Calculated properties

compound	system	method	remark	result
gaseous CrO2Et2	name: diethyldioxochromium	binary-encounter-Bethe (BEB) theory on G0W0 levels//ωB97X-D3(BJ)	not checked against measurements	electron collisional ionisation rate coefficient in a Maxwellian plasma with kT_e = 2 eV 2.9e-16 m³/s; electron collisional ionisation rate coefficient in a Maxwellian plasma with kT_e = 3 eV 2.8e-15 m³/s; electron collisional ionisation rate coefficient in a Maxwellian plasma with kT_e = 5 eV 2.1e-14 m³/s; electron collisional ionisation rate coefficient in a Maxwellian plasma with kT_e = 10 eV 1.2e-13 m³/s
gaseous SiFBr2	name: dibromofluorosilyl radical	binary-encounter-Bethe (BEB) theory on G0W0 levels//ωB97X-D3(BJ)	not checked against measurements	electron collisional ionisation rate coefficient in a Maxwellian plasma with kT_e = 2 eV 3.2e-16 m³/s; electron collisional ionisation rate coefficient in a Maxwellian plasma with kT_e = 3 eV 2.7e-15 m³/s; electron collisional ionisation rate coefficient in a Maxwellian plasma with kT_e = 5 eV 1.8e-14 m³/s; electron collisional ionisation rate coefficient in a Maxwellian plasma with kT_e = 10 eV 8.9e-14 m³/s
gaseous CH	name: methylidyne	binary-encounter-Bethe (BEB) theory on G0W0 levels//ωB97X-D3(BJ)	not checked against measurements	electron collisional ionisation rate coefficient in a Maxwellian plasma with kT_e = 2 eV 6.2e-17 m³/s; electron collisional ionisation rate coefficient in a Maxwellian plasma with kT_e = 3 eV 5.5e-16 m³/s; electron collisional ionisation rate coefficient in a Maxwellian plasma with kT_e = 5 eV 3.7e-15 m³/s; electron collisional ionisation rate coefficient in a Maxwellian plasma with kT_e = 10 eV 1.9e-14 m³/s
gaseous YO(OH)	name: hydroxooxoyttrium	binary-encounter-Bethe (BEB) theory on G0W0 levels//ωB97X-D3(BJ)	not checked against measurements	electron collisional ionisation rate coefficient in a Maxwellian plasma with kT_e = 2 eV 6.1e-16 m³/s; electron collisional ionisation rate coefficient in a Maxwellian plasma with kT_e = 3 eV 3.8e-15 m³/s; electron collisional ionisation rate coefficient in a Maxwellian plasma with kT_e = 5 eV 1.9e-14 m³/s; electron collisional ionisation rate coefficient in a Maxwellian plasma with kT_e = 10 eV 8e-14 m³/s
gaseous Ir(acac)(cod)	name: (acetylacetonato)(1,5-cyclooctadiene)iridium	binary-encounter-Bethe (BEB) theory on G0W0 levels//ωB97X-D3(BJ)	not checked against measurements	electron collisional ionisation rate coefficient in a Maxwellian plasma with kT_e = 2 eV 2.5e-15 m³/s; electron collisional ionisation rate coefficient in a Maxwellian plasma with kT_e = 3 eV 1.5e-14 m³/s; electron collisional ionisation rate coefficient in a Maxwellian plasma with kT_e = 5 eV 7.8e-14 m³/s; electron collisional ionisation rate coefficient in a Maxwellian plasma with kT_e = 10 eV 3.6e-13 m³/s
gaseous NBr	name: nitrogen monobromide	binary-encounter-Bethe (BEB) theory on G0W0 levels//ωB97X-D3(BJ)	not checked against measurements	electron collisional ionisation rate coefficient in a Maxwellian plasma with kT_e = 2 eV 1.1e-16 m³/s; electron collisional ionisation rate coefficient in a Maxwellian plasma with kT_e = 3 eV 1e-15 m³/s; electron collisional ionisation rate coefficient in a Maxwellian plasma with kT_e = 5 eV 7.2e-15 m³/s; electron collisional ionisation rate coefficient in a Maxwellian plasma with kT_e = 10 eV 3.9e-14 m³/s
gaseous MgCp(CF3)	name: (cyclopentadienyl)(trifluoromethyl)magnesium	binary-encounter-Bethe (BEB) theory on Hartree-Fock orbitals with an ωB97M-V threshold	not checked against measurements	electron collisional ionisation rate coefficient in a Maxwellian plasma with kT_e = 2 eV 4.2e-16 m³/s; electron collisional ionisation rate coefficient in a Maxwellian plasma with kT_e = 3 eV 3.1e-15 m³/s; electron collisional ionisation rate coefficient in a Maxwellian plasma with kT_e = 5 eV 1.9e-14 m³/s; electron collisional ionisation rate coefficient in a Maxwellian plasma with kT_e = 10 eV 1e-13 m³/s
gaseous WClBr4	name: tetrabromochlorotungsten	binary-encounter-Bethe (BEB) theory on G0W0 levels//ωB97X-D3(BJ)	not checked against measurements	electron collisional ionisation rate coefficient in a Maxwellian plasma with kT_e = 2 eV 9.2e-16 m³/s; electron collisional ionisation rate coefficient in a Maxwellian plasma with kT_e = 3 eV 7.3e-15 m³/s; electron collisional ionisation rate coefficient in a Maxwellian plasma with kT_e = 5 eV 4.4e-14 m³/s; electron collisional ionisation rate coefficient in a Maxwellian plasma with kT_e = 10 eV 2.1e-13 m³/s
gaseous WClBr	name: bromochlorotungsten	binary-encounter-Bethe (BEB) theory on G0W0 levels//ωB97X-D3(BJ)	not checked against measurements; a ground state's spin is unsure	electron collisional ionisation rate coefficient in a Maxwellian plasma with kT_e = 2 eV 6.6e-16 m³/s; electron collisional ionisation rate coefficient in a Maxwellian plasma with kT_e = 3 eV 4.7e-15 m³/s; electron collisional ionisation rate coefficient in a Maxwellian plasma with kT_e = 5 eV 2.6e-14 m³/s; electron collisional ionisation rate coefficient in a Maxwellian plasma with kT_e = 10 eV 1.2e-13 m³/s
gaseous V(NtBu)Cl3	name: (tert-butylimido)trichlorovanadium	binary-encounter-Bethe (BEB) theory on Hartree-Fock orbitals with an ωB97M-V threshold	not checked against measurements; its ionization threshold is unsure	electron collisional ionisation rate coefficient in a Maxwellian plasma with kT_e = 2 eV 3.3e-16 m³/s; electron collisional ionisation rate coefficient in a Maxwellian plasma with kT_e = 3 eV 3.3e-15 m³/s; electron collisional ionisation rate coefficient in a Maxwellian plasma with kT_e = 5 eV 2.5e-14 m³/s; electron collisional ionisation rate coefficient in a Maxwellian plasma with kT_e = 10 eV 1.5e-13 m³/s
gaseous P(OH)(OiPr)2	name: hydroxydiisopropoxyphosphine	binary-encounter-Bethe (BEB) theory on G0W0 levels//ωB97X-D3(BJ)	not checked against measurements	electron collisional ionisation rate coefficient in a Maxwellian plasma with kT_e = 2 eV 4.3e-16 m³/s; electron collisional ionisation rate coefficient in a Maxwellian plasma with kT_e = 3 eV 3.9e-15 m³/s; electron collisional ionisation rate coefficient in a Maxwellian plasma with kT_e = 5 eV 2.9e-14 m³/s; electron collisional ionisation rate coefficient in a Maxwellian plasma with kT_e = 10 eV 1.6e-13 m³/s
gaseous NHCl2	name: dichloroamine	binary-encounter-Bethe (BEB) theory on G0W0 levels//ωB97X-D3(BJ)	not checked against measurements	electron collisional ionisation rate coefficient in a Maxwellian plasma with kT_e = 2 eV 1.7e-16 m³/s; electron collisional ionisation rate coefficient in a Maxwellian plasma with kT_e = 3 eV 1.6e-15 m³/s; electron collisional ionisation rate coefficient in a Maxwellian plasma with kT_e = 5 eV 1.1e-14 m³/s; electron collisional ionisation rate coefficient in a Maxwellian plasma with kT_e = 10 eV 6.1e-14 m³/s
gaseous Cu(nacnac)(CNMe)	name: (N,N'-dimethyl-2,4-pentanediiminato)(methyl isocyanide)copper	binary-encounter-Bethe (BEB) theory on Hartree-Fock orbitals with an ωB97M-V threshold	not checked against measurements	electron collisional ionisation rate coefficient in a Maxwellian plasma with kT_e = 2 eV 1.9e-15 m³/s; electron collisional ionisation rate coefficient in a Maxwellian plasma with kT_e = 3 eV 9e-15 m³/s; electron collisional ionisation rate coefficient in a Maxwellian plasma with kT_e = 5 eV 4.3e-14 m³/s; electron collisional ionisation rate coefficient in a Maxwellian plasma with kT_e = 10 eV 2e-13 m³/s
gaseous IMe	name: 1,3-dimethylimidazol-2-ylidene	binary-encounter-Bethe (BEB) theory on Hartree-Fock orbitals with an ωB97M-V threshold	not checked against measurements	electron collisional ionisation rate coefficient in a Maxwellian plasma with kT_e = 2 eV 7e-16 m³/s; electron collisional ionisation rate coefficient in a Maxwellian plasma with kT_e = 3 eV 4.3e-15 m³/s
gaseous Si(NEt2)	name: (diethylamido)silicon	binary-encounter-Bethe (BEB) theory on G0W0 levels//ωB97X-D3(BJ)	not checked against measurements	electron collisional ionisation rate coefficient in a Maxwellian plasma with kT_e = 2 eV 1.3e-15 m³/s; electron collisional ionisation rate coefficient in a Maxwellian plasma with kT_e = 3 eV 6.9e-15 m³/s; electron collisional ionisation rate coefficient in a Maxwellian plasma with kT_e = 5 eV 3.3e-14 m³/s; electron collisional ionisation rate coefficient in a Maxwellian plasma with kT_e = 10 eV 1.4e-13 m³/s
gaseous Zn(allyl)	name: (allyl)zinc	binary-encounter-Bethe (BEB) theory on G0W0 levels//ωB97X-D3(BJ)	not checked against measurements	electron collisional ionisation rate coefficient in a Maxwellian plasma with kT_e = 2 eV 8.2e-16 m³/s; electron collisional ionisation rate coefficient in a Maxwellian plasma with kT_e = 3 eV 4.5e-15 m³/s; electron collisional ionisation rate coefficient in a Maxwellian plasma with kT_e = 5 eV 2.2e-14 m³/s; electron collisional ionisation rate coefficient in a Maxwellian plasma with kT_e = 10 eV 9.3e-14 m³/s